Computed values

At the optPBE-vdW level, VFe2Ni3 (P4/mmm) shows a density of states within about 0.4 eV of the Fermi level of 0.897 states/eV per atom, a spin polarisation near the Fermi level of -12.66 % and a largest spin moment on one atom of 2.455 μB.
At the optB88-vdW level, a neutral Al vacancy (V(Al)) (site 1 of 5) in monoclinic InAl5N4P2 (Cm, No. 8) (36-site supercell) shows a density of states within about 0.4 eV of the Fermi level of 0.058 states/eV per atom.
According to rev-vdW-DF2, monoclinic SrCa3Pd4Cu2Ge6 (Cm, No. 8) has a density of states within about 0.4 eV of the Fermi level of 0.547 states/eV per atom.
At the PBEsol level, orthorhombic rhenium iron phosphide ReFeP (Pnma, No. 62) shows a density of states within about 0.4 eV of the Fermi level of 0.547 states/eV per atom, a shear modulus (Hill average) of 169.6 GPa, a Young's modulus (Hill average) of 432.1 GPa, a Poisson's ratio (Hill average) of 0.274, a longitudinal speed of sound in a polycrystal of 6.445 km/s and a transverse speed of sound in a polycrystal of 3.598 km/s.
According to LDA, As substituting for S (As(S)) in cubic Cu3SbS4 (P-43m, No. 215) (x_As = 6.25%) has a density of states within about 0.4 eV of the Fermi level of 0.415 states/eV per atom.
At the r2SCAN level, a neutral P vacancy (V(P)) in monoclinic Y4SnPTe2 (P2/m, No. 10) (32-site supercell) shows a density of states within about 0.4 eV of the Fermi level of 0.334 states/eV per atom.
According to optB88-vdW, Au substituting for Zn (Au(Zn)) in cubic intermetallic MoZn6 (Fm-3m, No. 225) (substitution level 1/24) has a density of states within about 0.4 eV of the Fermi level of 0.625 states/eV per atom.
According to r2SCAN, orthorhombic intermetallic TiNb2Al9 (Fmmm, No. 69) has a density of states within about 0.4 eV of the Fermi level of 0.271 states/eV per atom.
At the r²SCAN+SOC level, a neutral Sn vacancy (V(Sn)) (5-fold site) in tetragonal intermetallic Ba2Mg4Sn3Bi (P-4m2, No. 115) (30-site supercell) (remark: doubtful) shows a density of states within about 0.4 eV of the Fermi level of 0.277 states/eV per atom.
At the PBEsol level, tetragonal intermetallic MgTa2Pd9 (P4/mmm, No. 123) shows a density of states within about 0.4 eV of the Fermi level of 0.458 states/eV per atom.
According to mTASK, Gd substituting for Ta (site 2 of 2) in 4Hb-TaS2 (P63/mmc) (6.25% Gd) (remark: doubtful: the cells may be in different spin or electronic states, so their differences needn't come from the stated change) has a density of states within about 0.4 eV of the Fermi level of 0.328 states/eV per atom, a spin polarisation near the Fermi level of 22.17 % and a net spin moment of the cell of 3.357 μB.
At the r2SCAN level, neutral antisite Al on the Cu sublattice (Al(Cu)) in monoclinic intermetallic Ti3CuAl2 (P2/m, No. 10) (24-site supercell) shows a density of states within about 0.4 eV of the Fermi level of 0.864 states/eV per atom.
At the PBEsol level, Zn substituting for Pd (Zn(Pd)) (site 5 of 5) in tetragonal intermetallic MnPd12Au3 (P4/mmm, No. 123) (substitution level 1/24) shows a density of states within about 0.4 eV of the Fermi level of 1.076 states/eV per atom, a spin polarisation near the Fermi level of 4.60 % and a largest spin moment on one atom of 3.900 μB.
According to PBEsol, As substituting for vanadium (As(V)) in A15 V3Au (substitution level 1/24) has a density of states within about 0.4 eV of the Fermi level of 1.297 states/eV per atom.
At the PBEsol level, monoclinic hafnium titanium vanadium nitride HfTi3VN5 (Cm, No. 8) shows a density of states within about 0.4 eV of the Fermi level of 0.424 states/eV per atom.
According to LDA, Pb substituting for Ga in BaZn3Ga4 (P4/mmm) (1 in 16) has a density of states within about 0.4 eV of the Fermi level of 0.367 states/eV per atom.